Task: estimate the r²SCAN ΔSCF on r²SCAN+rVV10 geometries result for a Hf atom (in C6H18HfN3; bonded to 3 N, and to 3 O of the surface) of the adsorbed product of the step Hf(NMe2)4 → Hf(NMe2)3* + NMe2* on bare monoclinic HfO2(-111) (coverage 0.76 per nm²) (remark: its lab check passed, but had no case like this; its calibration, in a metal, may not carry over; the product may have lower forms; less sure for a transition metal in a compound).
Answer: Hf 4f7/2 core-electron binding energy (CEBE) from the adsorbate-free substrate's vacuum level on a scale anchored to one measured line 21.14 eV

Task: estimate the r²SCAN ΔSCF on r²SCAN+rVV10 geometries result for a Hf atom (in C7H19HfN2O; bonded to O and 2 N, and to 2 O of the surface) of the adsorbed product of the step O-Hf(NEtMe)3* + MeOH → O-Hf(NEtMe)2(OMe)* + HNEtMe (earlier: Hf(NEtMe)4 binds at O-H and loses NEtMe as HNEtMe) on α-cristobalite SiO2(101) surface with 4.9 single silanol groups per nm² (coverage = 0.61/nm2) (remark: its lab check passed, but had no case like this; its calibration, in a metal, may not carry over; the product may have lower forms; less sure for a transition metal in a compound).
Answer: Hf 4f7/2 core-electron binding energy (CEBE) from the adsorbate-free substrate's vacuum level on a scale anchored to one measured line 21.06 eV